First-principles data

Q: What does HSE06 ΔSCF on r2SCAN geometries give for an O atom (neighbours In at 2.18 Å (which has 6 O), In at 2.21 Å (6 O), In at 2.28 Å (7 O), In at 2.30 Å (6 O)) in amorphous oxide of In and Ga in the atomic ratio 1:1 (undefected host, quenched structure no. 4) (remark: not checked against measurements; a learned potential made the glass)?
A: The O 1s chemical shift in binding energy, referenced to the average of all O sites in the defect-free film is -0.15 eV.

Task: estimate the HSE06 ΔSCF on r2SCAN geometries result for Hf-site Rh in monoclinic HfO2 (charge -1, atom: O with 3 Hf at 2.06 to 2.11 Å, 2.8 Å from the defect) (remark: such values missed their lab check).
Answer: O 1s binding energy shift with respect to the corresponding site in the pristine bulk -0.95 eV and O 1s BE shift referenced to the mean over O sites in the pristine host -0.69 eV

Q: What does HSE06 ΔSCF on r2SCAN geometries give for the O–B complex (O(i)–B(Ge)) in diamond-cubic Ge (at the measured lattice, charge -1, atom: O with 1 B at 1.37 Å and 1 Ge at 1.79 Å, part of the defect) (remark: such values missed their lab check; one k-point can split like atoms by about 0.3 eV)?
A: The O 1s core-level binding energy shift relative to interstitial O in charge state 0 is 0.26 eV.

Task: estimate the HSE06 ΔSCF result for an O atom (bonded to 2 Si at 1.61 Å with an angle of 158°; 3.4 Å from the defect's centre; 2.2 Å into the amorphous SiO2 from the interface) at interstitial H (charge +1; 4.5 Å into the amorphous SiO2 from the interface) in a stack of SiO2 on Si0.75Ge0.25(001) biaxially strained to the Si lattice constant (remark: atoms' shifts narrowly missed their lab check; one small model of the interface; the alloy is an ordered stand-in).
Answer: ΔE_B(O 1s) relative to the same atom in the defect-free system 0.61 eV